Calculated properties

gaseous BMeCl2, name: dichloro(methyl)borane by binary-encounter-Bethe (BEB) theory on G0W0 levels//ωB97X-D3(BJ) (remark: not checked against measurements) -> total electron ionization cross section at 12 eV 0.0442 Å², total electron ionization cross section at 15 eV 1.17 Å², total electron ionization cross section at 20 eV 3.99 Å², total electron ionization cross section at 30 eV 7.90 Å², total electron ionization cross section at 50 eV 11.0 Å², total electron ionization cross section at 70 eV 11.5 Å²
iridium (Ir) in Fm-3m, defect pair of a single vacancy and an interstitial C atom by DFT-r2SCAN (remark: not checked against measurements) -> formation energy above that of the most favorable C site 0.40 eV
single He atom inserted into amorphous Ru50Ta50, in one cell, at the highest saddle of the easiest endless path, with nearby atoms Ta 2.00, Ta 2.01, Ta 2.25, Ta 2.36, Ta 2.53 Å away, without zero-point energy by RPBE on rescaled r2SCAN geometries (remark: not checked against measurements; for H in metallic glasses such barriers are mostly above the measured ones; a learned potential made the glass) -> activation energy of permeation per atom, from He gas 4.20 eV, Ea for diffusion 1.24 eV
β-Si3N4(0001) with surface densities of 6.0 NH2/nm² and 6.0 NH/nm², etch step (*N)2TiF2 + HF(g) + H2O(g) → (*N)TiF3 + *NH + H2O(g) (HF breaking the Ti-N back bond, with H2O as the proton's relay; once the site has reacted with 1 HF; Ti in place of the reacting Si atom; the site also has a dative bond to *NH2), simulation cell with a 1.50 nm² cross-section parallel to the surface by HSE06-D3(BJ)//r2SCAN+rVV10 (remark: not checked against measurements; a proton is already shared or passed in the adsorbed state) -> total adsorption energy of both molecules before reaction, negative if bound -1.29 eV